dried a-SiO2 slab with a free OH coverage of 1.4 nm⁻² and strained Si exposed at the surface, N atom (in C6H16HfN2; bonded to 2 C and Hf) of reacted Hf(NEtMe)4 (split into C6H16HfN2 (on O and Si) and 2 × C3H8N (on Si)), coverage 0.69 per nm² by r2SCAN+rVV10 (remark: one small patch, and a learned potential made the glass; the surface is metastable, as it has a lower form; other products may be lower) → shortest bond length N-C 1.44 Å, longest bond length N-C 1.46 Å, bond length N-Hf 2.03 Å, height above the adsorbate-free surface's top heavy atom 2.5 Å
bare GaAs(110) surface, N atom (in C6H18HfN3; bonded to 2 C and Hf, and to Ga of the surface) of the adsorbed product of the step Hf(NMe2)4 → Hf(NMe2)3* + NMe2*, coverage 0.74 per nm² by r2SCAN+rVV10 (remark: the product may have lower forms) → shortest bond length N-C 1.48 Å, longest bond length N-C 1.49 Å, bond length N-Hf 2.22 Å, bond length N-Ga (to the surface) 2.14 Å, height above the adsorbate-free surface's top heavy atom 1.6 Å
Si(100)-(2×1) with the dangling bond of every dimer atom saturated by one Cl, N atom (bonded to 2 C, and to Si of the surface) of intact adsorbed imidazole, coverage 0.85 per nm² by r2SCAN+rVV10 (remark: a bond of the surface opens) → shortest bond length N-C 1.33 Å, longest bond length N-C 1.39 Å, bond length N-Si (to the surface) 1.83 Å, height above the adsorbate-free surface's top heavy atom -0.2 Å
uncovered (0001) face of ruthenium, N atom (in C6H18HfN3; bonded to 2 C and Hf) of the adsorbed product of the step Hf(NMe2)4 → Hf(NMe2)3* + NMe2*, coverage 0.99 per nm² by r2SCAN+rVV10 (remark: the product may have lower forms) → shortest bond length N-C 1.44 Å, longest bond length N-C 1.45 Å, bond length N-Hf 2.05 Å, height above the adsorbate-free surface's top heavy atom 3.9 Å
gaseous (N,N'-diisopropylacetamidinato)copper dimer ([Cu(iPr-amd)]2), N atom (bonded to 2 C and Cu; one of 4 alike), isolated molecule by r2SCAN+rVV10 → shortest bond length N-C 1.33 Å, longest bond length N-C 1.46 Å, bond length N-Cu 1.86 Å
aminated monoclinic HfO2(001), with 3.8 bridging NH2 and 3.8 bridging OH per nm², N atom (in C6H18HfN3; bonded to 2 C and Hf, and to Hf of the surface) of the adsorbed product of the step N-H* + Hf(NMe2)4 → N-Hf(NMe2)3* + HNMe2, coverage 0.95 per nm² by r2SCAN+rVV10 (remark: the surface is metastable, as it has a lower form; the product may have lower forms) → shortest bond length N-C 1.47 Å, longest bond length N-C 1.48 Å, bond length N-Hf 2.27 Å, bond length N-Hf (to the surface) 2.50 Å, height above the adsorbate-free surface's top heavy atom 1.1 Å
a-Al2O3 (7.2 F/nm²), N atom (bonded to 2 C and Si, and to Al of the surface) of intact adsorbed SiH3(NiPr2), coverage 0.90 per nm² by r2SCAN+rVV10 (remark: one small patch, and a learned potential made the glass; the surface is metastable, as it has a lower form; a bond of the surface opens) → shortest bond length N-C 1.54 Å, longest bond length N-C 1.55 Å, bond length N-Si 1.81 Å, bond length N-Al (to the surface) 2.12 Å, height above the adsorbate-free surface's top heavy atom 0.6 Å
hydroxylated monoclinic ZrO2(-111), with 4.5 bridging OH per nm², N atom (in C6H18N3Zr; bonded to 2 C and Zr, and to Zr of the surface; one of 2 alike) of the adsorbed product of the step O-H* + Zr(NMe2)4 → O-Zr(NMe2)3* + HNMe2, coverage 0.75 per nm² by r2SCAN+rVV10 (remark: the product may have lower forms) → shortest bond length N-C 1.46 Å, longest bond length N-C 1.47 Å, bond length N-Zr 2.19 Å, bond length N-Zr (to the surface) 2.41 Å, height above the adsorbate-free surface's top heavy atom 0.9 Å
gaseous bis(1-dimethylamino-2-methyl-2-propoxo)tin (Sn(dmamp)2), N atom (bonded to 3 C and Sn; one of 2 alike), isolated molecule by r2SCAN+rVV10 → shortest bond length N-C 1.46 Å, longest bond length N-C 1.47 Å, bond length N-Sn 2.54 Å
clean (0001) surface of hexagonal La2O3, N atom (in C2H6N; bonded to 2 C, and to 2 La of the surface) of the adsorbed product of the step Hf(NMe2)4 → Hf(NMe2)3* + NMe2*, coverage 0.83 per nm² by r2SCAN+rVV10 (remark: the product may have lower forms) → shortest bond length N-C 1.45 Å, longest bond length N-C 1.47 Å, shortest bond length N-La (to the surface) 2.56 Å, longest bond length N-La (to the surface) 2.69 Å, height above the adsorbate-free surface's top heavy atom 0.9 Å
β-Si3N4(0001) with 6.0 NH2 and 6.0 NH per nm², N atom (in C6H23HfN6Ti; bonded to 2 C and Ti; one of 3 alike) of the adsorbed product of the step Hf-N-H* + Ti(NMe2)4 → Hf-N-Ti(NMe2)3* + HNMe2 (earlier: HfCl4 binds at N-H and loses Cl as HCl, then NH3 replaces the grafted group's Cl with NH2, releasing HCl (three times)), coverage 0.67 per nm² by r2SCAN+rVV10 (remark: the product may have lower forms) → shortest bond length N-C 1.44 Å, longest bond length N-C 1.45 Å, bond length N-Ti 1.94 Å, height above the adsorbate-free surface's top heavy atom 4.7 Å
uncovered (111) face of palladium, N atom (in C2H6N; bonded to 2 C, and to 2 Pd of the surface) of the adsorbed product of the step SiMe3(NMe2) → SiMe3* + NMe2*, coverage 0.95 per nm² by r2SCAN+rVV10 (remark: the product may have lower forms) → shortest bond length N-C 1.46 Å, longest bond length N-C 1.47 Å, bond length N-Pd (to the surface) 2.09 Å, height above the adsorbate-free surface's top heavy atom 1.7 Å
uncovered (111) face of rhodium, N atom (bonded to 2 C and Sn; one of 2 alike) of intact adsorbed Sn(NMe2)4, coverage 1.01 per nm² by r2SCAN+rVV10 (remark: partly dissociated, with a bond stretched by over 18%; at best metastable, as a reacted form is lower) → shortest bond length N-C 1.44 Å, longest bond length N-C 1.45 Å, bond length N-Sn 2.07 Å, height above the adsorbate-free surface's top heavy atom 3.8 Å